Calculated properties

r2SCAN+rVV10 gives rutile TiO2 with 2 La for Ti and 1 O vacancy in 8 formula units (lowest arrangement found, (101) film clamped to the lattice of SnO2, space group P1, the ideal rutile cell's axes) (remark: not checked against measurements; the rutile cell is probably only metastable; the rutile cell is partly reconstructed; for one orientation of the dopants; the film keeps a shear from its dopants' order) a lattice constant a of 5.006 Å, a lattice constant b of 4.761 Å and a lattice constant c of 3.192 Å.
r²SCAN predicts that a defect pair of niobium replacing hafnium and a nitrogen interstitial defect in monoclinic HfO<sub>2</sub> (net charge +2 e) (remark: such values missed their lab check) has an initial-state O 1s binding-energy shift from the perfect crystal (one atom 2.9 Å from the defect's centre) of 0.90 eV, an initial-state O 1s binding-energy shift from the perfect crystal (one atom 3.1 Å from the defect's centre, the lower in value of 2 sorts there) of 0.29 eV, an initial-state O 1s binding-energy shift from the perfect crystal (one atom 3.1 Å from the defect's centre, the higher in value of 2 sorts there) of 0.37 eV, an initial-state O 1s binding-energy shift from the perfect crystal (one atom 3.5 Å from the defect's centre) of 0.45 eV and an initial-state O 1s binding-energy shift from the perfect crystal (one atom 3.7 Å from the defect's centre) of 0.29 eV.